DFT results

When lakargiite (CaZrO3) (12 GPa) is calculated with HSE06, the calculated lowest direct bandgap is 5.831 eV.
We ran LDA on K2ZnCl4 (C2/m, no. 12) and found that its calculated lowest direct bandgap is 3.869 eV.
When HfS2 (R-3m) is calculated with LDA, the calculated lowest direct bandgap is 1.706 eV.
We ran TPSS on ordered BaHf0.5Zr0.5F6 (C222, no. 21) and found that its calculated lowest direct bandgap is 6.993 eV.
We ran HSE12 on Hf2PtSe3Te3 (Cm, no. 8) and found that its calculated lowest direct bandgap is 1.049 eV.
When CoSb2-type IrN2 (-2.25% (100) biaxial strain) is calculated with GLLB-SC, the calculated lowest direct bandgap is 1.233 eV.
We ran r2SCAN0 on RbAlS2 (P42/m, no. 84) and found that its calculated lowest direct bandgap is 5.298 eV and its optical transition energy (median) is 9.378 eV.
We ran TASK on Pt4Ag2Se3S3 (P3m1) and found that its calculated lowest direct bandgap is 0.634 eV.